Simulation summary

| formula | system | functional | remark | isotropic ¹H hyperfine coupling [MHz] | principal ¹H hyperfine value (smallest in size) [MHz] | principal ¹H hyperfine value (middle in size) [MHz] | principal ¹H hyperfine value (largest in size) [MHz] |
|---|---|---|---|---|---|---|---|
| reduced-density amorphous InGaZnO4 (ρ = 5.24 g cm⁻³) | H atom (neighbours Ga at 1.53 Å (which has 3 O), Zn at 2.08 Å (3 O); nearest O at 2.12 and 2.71 Å) at an O vacancy with one H 3.9 Å away (charge 0; as H on metal; the missing O was bonded to 1 In, 2 Ga and 1 Zn; the metals nearest to the vacant site are In at 2.0 Å, Zn at 2.3 Å, Zn at 2.4 Å, In at 2.6 Å and Zn at 3.5 Å) | LAK on r²SCAN geometries | not checked against measurements; a learned potential made the glass; it may ionize in a larger cell; this form is never the stable one in HSE06 | 10 | 8.4 | 9.2 | 12.4 |
| Ga2O3 in the amorphous state | H atom (neighbours Ga at 1.58 Å (which has 3 O), Ga at 1.73 Å (5 O); nearest O at 2.46 and 2.48 Å) at an O vacancy with one H 3.4 Å away (charge 0; as H on metal; the missing O was bonded to 3 Ga; the metals nearest to the vacant site are Ga at 2.2 Å, Ga at 2.4 Å, Ga at 2.6 Å, Ga at 3.1 Å and Ga at 3.3 Å) | LAK on r²SCAN geometries | not checked against measurements; a learned potential made the glass; this form is never the stable one in HSE06 | 10.7 | 9.4 | 10.3 | 12.5 |